Calculated properties

ZrF4(100) in the β phase, ligand transfer F* + HBr → Br* + HF, which hands Br to a top Zr atom (originally bonded to 6 F), 1.54 nm² cell
functional: HSE06-D3(BJ)//r2SCAN+rVV10
remark: not checked against measurements
energy of the most strongly bound state found relative to the separated reactants: -0.67 eV
reaction energy from the most strongly bound state found to the separated products: 0.81 eV

fluorinated α-Al2O3(0001) with 10.2 F/nm², ligand transfer F* + HCl → Cl* + HF, which hands Cl to a top Al atom (originally bonded to 2 O and 2 F), 1.37 nm² cell
functional: ωB97M-V//r2SCAN+rVV10
remark: not checked against measurements; the starting site has a lower form
energy of the most strongly bound state found relative to the separated reactants: -0.62 eV
reaction energy from the most strongly bound state found to the separated products: 0.79 eV

(0001) LaF3 surface, ligand transfer F* + BCl3 → Cl* + BFCl2, which hands Cl to a top La atom (originally bonded to 9 F), 1.33 nm² cell
functional: HSE06-D3(BJ)//r2SCAN+rVV10
remark: not checked against measurements
energy of the most strongly bound state found relative to the separated reactants: -2.23 eV
reaction energy from the most strongly bound state found to the separated products: 1.39 eV

fluorinated beta-Ga2O3(010), 11.6 F/nm², ligand transfer F* + BCl3 → Cl* + BFCl2, which hands Cl to a top Ga atom (originally bonded to 3 F and 2 O), 1.37 nm² cell
functional: rev-vdW-DF2//r2SCAN+rVV10
remark: not checked against measurements; the surface is metastable, as it has a lower form
energy of the most strongly bound state found relative to the separated reactants: -1.53 eV

HfF4(100), ligand transfer F* + BCl3 → Cl* + BFCl2, which hands Cl to a top Hf atom (originally bonded to 6 F), 1.52 nm² cell
functional: RPBE//r2SCAN+rVV10
remark: not checked against measurements
energy of the most strongly bound state found relative to the separated reactants: 0.22 eV
reaction energy from the most strongly bound state found to the separated products: -0.40 eV

HfO2(-111) (monoclinic, fluorinated surface, 18.3 F/nm²), ligand transfer F* + Sn(acac)2 → acac* + SnF(acac), which hands acac to a top Hf atom (originally bonded to 5 F and 3 O), 1.31 nm² cell
functional: HSE06-D3(BJ)//r2SCAN+rVV10
remark: not checked against measurements; the starting site has a lower form; the surface is metastable, as it has a lower form
energy of the most strongly bound state found relative to the separated reactants: -2.83 eV
reaction energy from the most strongly bound state found to the separated products: 2.01 eV

α-AlF3(01-12) with one added AlF3 unit, ligand transfer F* + SiHCl(CH3)2 → Cl* + SiHF(CH3)2, which hands Cl to the added Al atom (originally bonded to 5 F), 1.92 nm² cell
functional: HSE06-D3(BJ)//r2SCAN+rVV10
remark: not checked against measurements
energy of the most strongly bound state found relative to the separated reactants: -1.60 eV
reaction energy from the most strongly bound state found to the separated products: 1.52 eV

GaN(0001) at θ(F) = 0.75 ML with respect to top-layer Ga, ligand transfer F* + SiHCl(CH3)2 → Cl* + SiHF(CH3)2, which hands Cl to a top Ga atom (originally bonded to 3 N and 3 F), 1.40 nm² cell
functional: r2SCAN+rVV10
remark: not checked against measurements; the polar slab has an unscreened field
energy of the most strongly bound state found relative to the separated reactants: -2.15 eV